First-principles data

Within DFT-LDA, Au (I4/mmm) is found to have a density of states within about 0.2 eV of the Fermi level of 0.282 states/eV per atom and a mean Fermi velocity of 13.78 10⁵ m/s.
monoclinic Zn₆AgCuMg (Cm) (-0.75% biaxial strain in the (010) plane) was studied in DFT (PBEsol), where its density of states within about 0.2 eV of the Fermi level equals 0.250 states/eV per atom, its energy relative to the unstrained cell equals 0.645 meV/atom and its mean in-plane stress, positive in tension equals -0.991 GPa.
tetragonal HgCdSeTe (P4/nmm) was studied in DFT (r2SCAN), where its density of states within about 0.2 eV of the Fermi level equals 0.423 states/eV per atom.
Within r2SCAN-L, trigonal Mo₃Hf₂N₄ (P3̄m1) is found to have a density of states within about 0.2 eV of the Fermi level of 0.458 states/eV per atom.
Within DFT (r2SCAN), tetragonal CuCoTi₂ (P4/mmm) (on the lattice of Ti2CoAu) (remark: doubtful) is found to have a density of states within about 0.2 eV of the Fermi level of 0.799 states/eV per atom, a mean Fermi velocity of 2.851 10⁵ m/s, a spin polarisation near the Fermi level of 11.66 % and a largest spin moment on one atom of 1.568 μB.
Within DFT (PBEsol), orthorhombic SnPd (Pnma) (+0.75% uniaxial strain along [100]) is found to have a density of states within about 0.2 eV of the Fermi level of 0.239 states/eV per atom, an energy relative to the unstrained cell of 0.213 meV/atom and a uniaxial stress, positive in tension of 0.565 GPa.
hexagonal Mn₃N (P6₃22) (-0.8% biaxial strain in the (10-10) plane) was studied in DFT (PBEsol), where its density of states within about 0.2 eV of the Fermi level equals 1.257 states/eV per atom, its spin polarisation near the Fermi level equals 17.66 %, its largest spin moment on one atom equals 1.030 μB, its energy relative to the unstrained cell equals 1.658 meV/atom and its mean in-plane stress, positive in tension equals -3.485 GPa.
tetragonal Co₄WTi₅ (P4/mmm) (at 4 GPa) was studied in DFT (PBEsol), where its density of states within about 0.2 eV of the Fermi level equals 1.023 states/eV per atom, its shear modulus (Hill average) equals 57.20 GPa, its Young's modulus (Hill average) equals 157.4 GPa, its elastic constant C11 equals 269.8 GPa, its elastic constant C12 equals 218.4 GPa and its elastic constant C13 equals 149.1 GPa.
Within r2SCAN+SOC, tetragonal Cu₃Pd₅ (P4/mmm) is found to have a density of states within about 0.2 eV of the Fermi level of 0.923 states/eV per atom.
face-centered cubic aluminum was studied in DFT-LDA, where its density of states within about 0.2 eV of the Fermi level equals 0.370 states/eV per atom and its mean Fermi velocity equals 15.13 10⁵ m/s.
Cr2CdC (R3m) was studied in DFT (r2SCAN), where its density of states within about 0.2 eV of the Fermi level equals 0.521 states/eV per atom, its mean Fermi velocity equals 2.627 10⁵ m/s, its spin polarisation near the Fermi level equals -0.78 %, its shear modulus (Hill average) equals 63.89 GPa, its Young's modulus (Hill average) equals 163.2 GPa and its elastic constant C11 equals 224.1 GPa.
orthorhombic WRb₂ClI₂Br₃ (Fmm2) (+1% uniaxial strain along [100]) was studied in vdW-DF3-opt1, where its density of states within about 0.2 eV of the Fermi level equals 1.207 states/eV per atom.
Within DFT (PBEsol), orthorhombic MoNb (Cmmm) is found to have a density of states within about 0.2 eV of the Fermi level of 0.601 states/eV per atom and a mean Fermi velocity of 7.851 10⁵ m/s.
monoclinic Ni₄La₂Sb₂CN (C2/m) was studied in rev-vdW-DF2, where its density of states within about 0.2 eV of the Fermi level equals 0.704 states/eV per atom.
Within DFT (PBEsol), orthorhombic Mo₃W₂Nb₃ (Immm) (+2% biaxial strain in the (001) plane) is found to have a density of states within about 0.2 eV of the Fermi level of 0.480 states/eV per atom, an energy relative to the unstrained cell of 15.46 meV/atom and a mean in-plane stress, positive in tension of 7.279 GPa.
Within DFT-LDA, tetragonal SnCoAu₂ (P4/mmm) is found to have a density of states within about 0.2 eV of the Fermi level of 1.289 states/eV per atom, a mean Fermi velocity of 2.604 10⁵ m/s, a spin polarisation near the Fermi level of -69.00 % and a largest spin moment on one atom of 1.379 μB.
hexagonal Pb₃Pd₂Hf₃ (P6̄2m) was studied in TM, where its density of states within about 0.2 eV of the Fermi level equals 0.605 states/eV per atom.
B2 PdAl (Pm-3m) (on the lattice of PdGa) was studied in DFT (r2SCAN), where its density of states within about 0.2 eV of the Fermi level equals 0.305 states/eV per atom, its mean Fermi velocity equals 10.28 10⁵ m/s, its shear modulus (Hill average) equals 53.55 GPa, its Young's modulus (Hill average) equals 143.7 GPa, its elastic constant C11 equals 188.7 GPa and its elastic constant C12 equals 132.8 GPa.
Within r2SCAN+D3(BJ), KOsOCl4 (C2/m) (-0.8% uniaxial strain along [010]) is found to have a density of states within about 0.2 eV of the Fermi level of 0.545 states/eV per atom, a spin polarisation near the Fermi level of -70.32 %, an energy relative to the unstrained cell of 1.099 meV/atom and a uniaxial stress, positive in tension of -2.002 GPa.
tetragonal NiCoV₂Si₂ (P4̄m2) was studied in revTPSS, where its density of states within about 0.2 eV of the Fermi level equals 0.876 states/eV per atom and its largest spin moment on one atom equals 0.374 μB.
Within DFT-LDA, Sc3Ga (I4/mmm) is found to have a density of states within about 0.2 eV of the Fermi level of 1.170 states/eV per atom and a mean Fermi velocity of 1.630 10⁵ m/s.
Within SOGGA11, cubic HgFe₄Ta (F4̄3m) is found to have a density of states within about 0.2 eV of the Fermi level of 0.802 states/eV per atom, a spin polarisation near the Fermi level of 5.45 % and a largest spin moment on one atom of 1.724 μB.
Within DFT (r2SCAN), Ir7Ni (Fm-3m) is found to have a density of states within about 0.2 eV of the Fermi level of 0.820 states/eV per atom, a spin polarisation near the Fermi level of -9.95 %, a shear modulus (Hill average) of 213.9 GPa, a Young's modulus (Hill average) of 534.0 GPa, an elastic constant C11 of 572.8 GPa and an elastic constant C12 of 243.6 GPa.
Within DFT (PBEsol), tetragonal CrHfN (P4/nmm) (-1% uniaxial strain along [001]) is found to have a density of states within about 0.2 eV of the Fermi level of 0.543 states/eV per atom, an energy relative to the unstrained cell of 1.655 meV/atom and a uniaxial stress, positive in tension of -4.303 GPa.